DFT-HSE06 predicts that Li3CuCl4 (I-42m, no. 121) has a cell volume per atom of 20 Å3/atom. DFT-HSE06 gives LiNbO3-type ZnGeO3 (R3c) a cell volume per atom of 9 Å3/atom. r²SCAN+D3(BJ) gives RbNaLi2S2 (P4mm, no. 99) a cell volume per atom of 21 Å3/atom. PET-OMat-S (machine-learned potential) predicts that OsPt5 (Cmmm, no. 65) has a cell volume per atom of 15 Å3/atom.